When a neutral Ge vacancy (site 6 of 10) in monoclinic CGe10Si5 (Pm) (simulation box of 64 atoms) is calculated with PBEsol, the electronic density of states near the Fermi level (within about 0.4 eV) is 0.151 states/eV per atom.
When a neutral P vacancy (next to 4 In) in trigonal AlIn2PSb2 (P3m1) (vs. pure elements, 48 atoms/cell) is calculated with LDA (remark: doubtful: it includes the strain energy of another functional's geometry), the defect formation enthalpy ΔH_f is 1.88 eV.
When a 2D form of monoclinic Te4VZr (P2/m) (2 ML) is calculated with HSE06+D3(BJ), the largest local magnetic moment (spin contribution) is 1.936 Bohr magnetons.
When Au6AgIn3 (P21/m) is calculated with HSE06 (remark: doubtful: it includes the strain energy of another functional's geometry), the formation energy from the elements is -0.13 eV atom⁻¹.
We ran rigid-ion Morse (force field) on the (010) facet of orthorhombic GeO4Si (Cmmm) (6.1 Å thick) and found that its surface energy γ is 1.68 J/m^2.
When the (001) facet of cubic AsPtSb (P213) (12.4 Å thick) is calculated with rMS-RPBEl, the ionization potential (IP) is 4.73 eV.
When triclinic AlC4Ta2Zr (P1) is calculated with LDA, the electronic density of states near the Fermi level (within about 0.4 eV) is 0.196 states/eV per atom.
In experiments on CeO2 (Fm-3m), the mean surface energy is 0.86 J/m² (surface enthalpy, hydrated surface, averaged over facets, calorimetry on nanoparticles). When the (111) facet of ceria (CeO2) (12.5 Å thick) is calculated with r²SCAN, the surface energy γ is 0.86 J/m^2.
When the (11-20) facet of rhombohedral F6KRh (R-3m) (7.5 Å thick) is calculated with r²SCAN, the EA is 7.96 eV.
We ran LDA on the (10-10) facet of hexagonal Ga2RuSc6 (P-62m) (19.8 Å thick) and found that its electron work function is 2.95 eV.
When the (110) surface of Zr2RuPd (P4/mmm) (6.8 Å film) is calculated with v2-sregTM, the calculated E_g is 0.00 eV.
We ran MACE-MPA-0 (machine-learned potential) on the (100) facet of orthorhombic Cd5STe4 (Imm2) (9.0 Å thick) and found that its surface energy γ is 0.17 J/m^2.